Simulation summary

r²SCAN gives OsTe2 (space group Pnnm) an electron effective mass along the a axis of 0.39 m0, a me*[001] of 0.39 m0 and an electron effective mass along [010] of 0.55 m0.

r2SCAN+rVV10 gives orthorhombic Al2SrSe4 (space group Cccm) an electron effective mass along the a axis of 0.42 m0, a me*[001] of 0.49 m0 and an electron effective mass along [010] of 1.2 m0.

r²SCAN gives Ag3Mg(AsO4)2 (space group P1) an effective mass of electrons at an angle of 14° to [1−10] of 2.3 m0, an effective mass of electrons at an angle of 23° to [110] of 4.3 m0 and an electron effective mass along a direction 17° from [001] of 12 m0.

r²SCAN gives tetragonal ZnLiRbS2 (space group I-4m2) a mn* parallel to the (001) plane of 0.26 m0 and a me*[001] of 0.36 m0.

r²SCAN gives orthorhombic TlVO5Te (space group Pna21) a me*[001] of 7.1 m0, an electron effective mass along [010] of 7.6 m0 and an electron effective mass along the a axis of 17 m0.

r2SCAN+rVV10 gives monoclinic C8H8CdN6S2 (space group P21/c) a me* at 5° from the (100) plane normal of 1.8 m0, an electron effective mass along a direction 5° from [001] of 3.2 m0 and an electron effective mass along [010] of 5.5 m0.

r²SCAN predicts that monoclinic TlH2F8As (space group C2/m) has an electron effective mass along a direction 7° from [001] of 0.88 m0, an electron effective mass along [010] of 1.1 m0 and a me* at 7° from the (100) plane normal of 1.2 m0.

r2SCAN+U gives monoclinic Mn6OF11 (space group C2) an electron effective mass along [010] of 0.64 m0 and an electron effective mass along the a axis of 1.7 m0.

r²SCAN gives ScCoH3 (space group Cmcm) an electron effective mass along [010] of 0.54 m0, an electron effective mass along the a axis of 0.62 m0 and a me*[001] of 1.2 m0.

r2SCAN+rVV10 gives monoclinic C5H2F2N2O3 (space group P21/c) an electron effective mass at 6° from the a axis of 2.2 m0, an electron effective mass along [010] of 3.1 m0 and an effective mass of electrons at an angle of 6° to the normal of the ab plane of 14 m0.

r²SCAN predicts that Ti2Pt2GaBi (space group I-42d) has a mn* parallel to the (001) plane of 0.75 m0 and a me*[001] of 2.8 m0.

r2SCAN+U gives orthorhombic NbTi2MnO8 (space group Cmmm) an electron effective mass along [010] of 9.4 m0, an electron effective mass along the a axis of 11 m0 and a me*[001] of 18 m0.

r²SCAN gives Rb5ScO4 (space group Pmmn) an electron effective mass along the a axis of 0.50 m0, an electron effective mass along [010] of 0.53 m0 and a me*[001] of 0.56 m0.

r2SCAN+rVV10 predicts that orthorhombic InMgSb (space group Pnma) has a me*[001] of 0.15 m0, an electron effective mass along the a axis of 0.23 m0 and an electron effective mass along [010] of 0.32 m0.

r2SCAN+U predicts that AcNiRuO6 (space group P312) has a mn* parallel to the (001) plane of 8.7 m0.

r²SCAN gives monoclinic CuNa4O3 (space group Cc) a me* at 4° from the (100) plane normal of 5.1 m0, an electron effective mass along [010] of 5.7 m0 and an electron effective mass along a direction 4° from [001] of 12 m0.